First-principles data

C6 Mo1 Si2 Ta2 W1 (Cm), ε_biax = +1.2% in the (001) plane by DFT-r2SCAN => density of states within about 0.4 eV of the Fermi level 0.389 states/eV per atom, energy relative to the unstrained cell 4.049 meV/atom, mean in-plane stress, positive in tension 4.385 GPa
Mo2 Se4 Te2 Zr1 (Cm) by HISS => theoretical band gap 0.0 eV